First-principles data

ScV2B6 (space group P6/mmm) (P6/mmm order with 42% unlike pairs) was studied in optB88-vdW (remark: doubtful: it includes the strain energy of another functional's geometry), where its relative energy taking the P6/mmm atomic ordering with 50% unlike-species pairs as zero equals -13.37 meV/atom.